Computed values

Si(100)-(2×1), with one Cl on each dimer atom, surface Si atom (bonded to Cl and 2 Si, and to C of the adsorbate; 1.9 Å below the adsorbate-free surface's top heavy atom; one of 2 alike) beside reacted CF2 (inserted into a surface Si-Si bond), coverage 0.85 per nm² / r²SCAN+rVV10 (remark: other products may be lower) / bond length Si-Cl 2.04 Å / bond length Si-Si 2.34 Å / bond length Si-C (to the adsorbate) 1.92 Å
HfCp2Me2 adsorbed on amorphous Al2O3 with 7.2 OH per nm², non-dissociative adsorption, θ = 0.90 nm⁻² / rev-vdW-DF2//r²SCAN+rVV10 (remark: not checked against measurements; one small patch, and a learned potential made the glass; the surface is metastable, as it has a lower form) / adsorption energy (negative if bound) -0.88 eV
wurtzite AlN with Ca on 4.17% of the cation sites and O on 4.17% of the anion sites, σ = 0, single SQS configuration, Al46Ca2N46O2 / r²SCAN+rVV10 (remark: this method missed its lab check) / electromechanical coupling kt² 8.0 %
α-cristobalite SiO2(101) at a coverage of 4.9 Cl nm⁻², butanethiol adsorbed, lateral cell area: 1.63 nm² / transition-state theory on optB88-vdW//r²SCAN+rVV10 (remark: not checked against measurements) / log10 of the rate constant of molecular desorption in s⁻¹ (150 °C) 11.4 / log10 of the rate constant of molecular desorption in s⁻¹ (250 °C) 12.5
bixbyite In2O3 (Ia-3), interstitial N, charge 0, spin 1/2, about C1 symmetry / PBEsol on HSE06 geometries / net spin on all the In atoms 0.04 electrons / net spin on all the N atoms 0.49 electrons / net spin on all the O atoms 0.46 electrons
β-Ga2O3 (C2/m), Au on Ga's site, in its lowest form at each charge / DD-r²SCAN (remark: not checked against measurements) / lowest principal value of the elastic dipole (positive if it expands the crystal) (charge 0) 6.0 eV / middle principal value of the elastic dipole (positive if it expands the crystal) (charge 0) 8.0 eV / highest principal value of the elastic dipole (positive if it expands the crystal) (charge 0) 19.4 eV
H_i point defect near the interface of a-Al2O3 on a-InGa3Zn2O8, host a-InGa3Zn2O8, depth from interface 2: 3.0 Å, bonded neighbors: 1 O at q = +1, 1 Ga and 1 In at q = -1, Fermi level: VBM of a-InGa3Zn2O8, reservoir: H2 molecules / HISS (remark: one site in one model; not converged with the cell's size; not checked against measurements) / formation energy (charge -1) 5.03 eV
interstitial H in the Cu(111) subsurface, H coverage 9.9 atoms/nm² (5 per cell), most weakly bound atom at its most stable site 2.15–4.3 Å below the surface, the rest staying adsorbed / rev-vdW-DF2 / vibrational frequency of H in the fixed host (lowest of three modes) 653 cm⁻¹ / vibrational frequency of H in the fixed host (middle of three modes) 665 cm⁻¹ / vibrational frequency of H in the fixed host (highest of three modes) 715 cm⁻¹
gaseous CF3O, name: trifluoromethoxy radical / r²SCAN-D4//ωB97X-D3(BJ) (remark: not checked against measurements) / vertical ionization energy 13.29 eV / vertical electron affinity 3.31 eV / anion vertical detachment energy 5.18 eV
a-InGaZnO4 model prepared by cooling at 3 K/ps, O atom (bonded to 1 In, 2 Ga and 1 Zn; 2.49 Å from the defect) at an O vacancy holding one H (charge -1; as H on metal; the missing O was bonded to 3 Ga; nearest metals Ga at 1.9 Å, Ga at 2.4 Å, Ga at 2.5 Å, Ga at 2.7 Å and Zn at 3.4 Å) / HSE06 on r²SCAN geometries (remark: such values missed their lab check; a learned potential made the glass; it may ionize in a larger cell; metals trap two of the electrons, and in HSE06 such forms are almost never as stable as charge +1) / quadrupole coupling C_Q of ¹⁷O 3.55 MHz
NH2/H-terminated AlN(10-10) (one NH2 on each surface Al, one H on each surface N), band of the symmetric N-H stretch of weakly hydrogen-bonded NH2 bonded to Al (4 modes per cell) at the reacting site before the step N-H* + Hf(NMe2)4 → N-Hf(NMe2)3* + HNMe2, lateral cell size 0.9 nm² / DFT-PBEsol (remark: not checked against measurements) / infrared intensity (per cell, field normal to the surface) 0.5 km/mol
wz-AlN with a cation-site In concentration of 33.3%, single-domain, fully relaxed Al32In16N48 supercell, one special quasi-random structure / DFT-r2SCAN (remark: not checked against measurements) / piezoelectric constant e33 1.26 C/m² / piezoelectric constant e31 -0.57 C/m² / piezoelectric constant e15 -0.37 C/m² / piezoelectric constant e31,f of a clamped film -0.96 C/m²
tetragonal (P42/nmc) HfO2 with La on 12.5% of the cation sites, Ti on 6.25% of the cation sites and compensating vacancies on 3.12% of the O sites, stress-free, one quasi-random Hf26La4Ti2O62 cell / r²SCAN+rVV10 (remark: the tetragonal cell is distorted, and is tetragonal only on average) / effective coordination number of O 3.2 / mean bond length of O 2.136 Å
clean Ru(0001), surface Ru atom (bonded to H and 9 Ru, and to C of the adsorbate; level with the adsorbate-free surface's top heavy atom; one of 2 alike) beside reacted HfCp2Cl2 (split into C10H10ClHf (on Ru) and Cl (on Ru)), adsorption density 0.99 nm⁻² / r²SCAN+rVV10 (remark: other products may be lower) / bond length Ru-H 1.88 Å / shortest bond length Ru-Ru 2.60 Å / longest bond length Ru-Ru 2.73 Å / bond length Ru-C (to the adsorbate) 2.48 Å
monoclinic (P21/c) Hf0.5Zr0.5O2 with N on 9.38% of the anion sites and compensating vacancies on 4.69% of the O sites, stress-free, one quasi-random Hf16Zr16O55N6 cell / DFT-HSE06 (remark: not checked against measurements) / shortest edge of the pseudocubic cell 5.169 Å / middle edge of the pseudocubic cell 5.172 Å / longest edge of the pseudocubic cell 5.308 Å
vacant O site in amorphous In–Ga–Zn oxide (In:Ga:Zn = 10:1:1), 177-atom supercell, sample 3, EF at the CBM, referenced to ½O2 / DFT-HSE06 (remark: a learned potential made the glass; not checked against measurements; corrected for the glass's own relaxation) / formation energy at the most stable site (charge +2) 0.76 eV